Calculated properties

## TiHf₂N₃ (space group #11), zirconium substituting for hafnium (Zr_Hf) (site 1 of 2), doped with 25% zirconium
DFT (r2SCAN) results
average DOS within approximately ±0.4 eV of the Fermi level: 0.354 states/eV per atom

## MoTa₂ (space group #139), (110) surface, t_film = 6.8 Å
DFT-PBEsol results
γ_surf: 2.9 J m-2

## FeLa₂LiO₆ (space group #148), bromine substituting for iron (Br_Fe), sublattice concentration 1/4
DFT (r2SCAN) results
remark: not the ground state
lattice constant a: 5.493 angstrom
lattice constant c: 13.19 angstrom
average nearest-neighbor distance at the 6-coordinate dopant site: 1.961 angstrom
atomic volume change ΔΩ/Ω0: 2.494 %

## NiPt₂Cs₂Se₄ (space group #69), (110) surface, t_film = 5.7 Å
DFT-PBEsol results
remark: doubtful: the gap is so narrow that the bands may be crossed or inverted
calculated direct band gap: 0.103 eV

## Zr₄SiC₂P (space group #187), (112̄0) surface, t_film = 6.7 Å
HSE12 results
work function φ: 3.0 eV

## CaBa₂S₃ (space group #164)
DD-RSH-CAM results
calculated largest energy gap near the Fermi level: 3.716 eV
calculated energy gap between occupied and unoccupied states: 3.716 eV

## orthorhombic Cu2MgSiSe4 (space group Pmn2_1), boron incorporated on the copper sublattice, on 1 of 8 sublattice sites
DFT (r2SCAN) results
energy of substitution: 3.4 eV

## In₃Te₄ (space group #215)
hybrid DFT (HSE06) results
average DOS within approximately ±0.4 eV of the Fermi level: 0.469 states/eV per atom

## perovskite InBiO₃ (space group #33)
r2SCAN-L results
50th-percentile optical transition energy: 6.013 eV

## Mg₄RbP₂As (space group #123), neutral magnesium monovacancy (V_Mg), supercell of 32 atoms
TPSS results
remark: doubtful: the moment doesn't fit the electron count, so bands are partly filled on this k-mesh
total magnetic moment per cell: 1.774 μ_B
largest on-site spin moment: 0.247 μ_B

## Sr2Sb (space group I4/mmm), (100) surface, 9.9 Å film
DFT-PBEsol results
work function φ: 2.4 eV

## Cd₃Mg₂STe₄ (space group #8)
DFT-PBEsol results
lowest optical phonon frequency at Γ (imaginary shown as negative): 33.33 1/cm

## Hf2Nb2In (space group I4/mmm), Al substituting for In, 1 in 5
vdW-DF2 results
remark: doubtful: it includes the strain energy of another functional's geometry
energy of substitution: -0.6 eV

## La3CoBi (space group I4/mcm), (100) surface, 7.4 Å film
WC results
remark: doubtful: it includes the strain energy of another functional's geometry
γ_surf: 1.0 J m-2

## RhCa₂ (space group #140), (101) surface, t_film = 11.5 Å
SOGGA results
average DOS within approximately ±0.2 eV of the Fermi level: 0.639 states/eV per atom

## Al₆CoRu₅ (space group #65)
DFT (r2SCAN) results
calculated bandgap energy: 0.0 eV

## ZrScN₂ (space group #123), (110) surface, t_film = 4.5 Å
r2SCAN+SOC results
average DOS within approximately ±0.2 eV of the Fermi level: 0.352 states/eV per atom

## ZrWMo2S8 (space group P3m1), neutral S vacancy (site 8 of 8), 36-atom cell, from the pure elements
rVV10 results
defect formation energy: 2.5 eV

## NiMgSi (space group #62), (010) surface, t_film = 5.9 Å
DFT-PBEsol results
work function φ: 4.3 eV

## NbTaAsP (space group #9), germanium substituting for arsenic (Ge_As) (site 1 of 2), sublattice concentration 1/8
PET-MAD-S 1.6 (machine-learned potential) results
energy of substitution: 0.7 eV

## Ag₃AsS₄ (space group #31), zinc substituting for silver (Zn_Ag) (site 2 of 2), sublattice concentration 1/12
hybrid DFT (HSE06) results
remark: doubtful
calculated largest energy gap near the Fermi level: 0.827 eV

## purple plague (AuAl2) (space group Fm-3m), Zn substituting for Al, 1 in 16
DFT-PBEsol results
energy of substitution: 0.6 eV

## BaZnIn (space group C2/m), (010) surface, 7.5 Å film
PET-OMat-S (machine-learned potential) results
γ_surf: 0.5 J m-2

## SnPb₆Te₇ (space group #148), phosphorus substituting for tellurium (P_Te) (next to 5 Pb and 1 Sn), sublattice concentration 1/14
rVV10 results
remark: doubtful: the cells may differ in a second way, such as a distortion that only some of them made, so their differences needn't come from the stated change
calculated largest energy gap near the Fermi level: 0.537 eV

## AlZnMg₆ (space group #187), mercury substituting for aluminum (Hg_Al), sublattice concentration 1/6
DFT (r2SCAN) results
energy of substitution: -0.7 eV

## ZrSc₆S₈ (space group #225), neutral nitrogen interstitial defect (Nᵢ), relative to the pure elements, supercell of 30 atoms
DFT (LDA) results
remark: doubtful: it includes the strain energy of another functional's geometry
defect formation energy: 0.7 eV

## NbTe₅ (space group #63), neutral tellurium monovacancy (V_Te) (6-fold site), supercell of 36 atoms
rVV10 results
average DOS within approximately ±0.4 eV of the Fermi level: 0.527 states/eV per atom

## PdNi2B (space group Cmcm)
hybrid DFT (HSE06) results
remark: doubtful: it relaxed to a cell whose proportions differ from the given one's by over 8%
V/N: 10 Å³ per atom

## AlAu₂Ti (space group #123), (110) surface, t_film = 4.3 Å
DFT (r2SCAN) results
magnetic moment: 0.3 μB per atom

## Sn₂ZrHf₂S₁₀ (space group #8)
DFT (LDA) results
remark: doubtful: the gap is so narrow that the bands may be inverted
reciprocal of the direction-averaged inverse hole effective mass: 0.709 m_e

## IrSr₂ (space group #225), (110) surface, t_film = 7.6 Å
v2-sregTM results
average DOS within approximately ±0.2 eV of the Fermi level: 0.873 states/eV per atom

## Co₉YSi₂ (space group #141), platinum substituting for cobalt (Pt_Co) (12-fold site), sublattice concentration 1/18
N12 results
average DOS within approximately ±0.4 eV of the Fermi level: 1.241 states/eV per atom
spin polarisation in the vicinity of the Fermi level: -33.13 %
total magnetic moment per cell: 15.25 μ_B
largest on-site spin moment: 0.969 μ_B